Formula & Symmetry & Method & Result \\
\hline
Sr$_4$MnF$_{10}$ & #87 & r2SCAN+U & mean electron effective mass 0.56 electron masses \\
Ca$_2$Cu$_4$AsP$_3$ & #115 & r²SCAN & nearest neighbours (Cu–P) 2.28 Å; nearest neighbours (Cu–As) 2.43 Å; nearest neighbours (Ca–P) 3.04 Å \\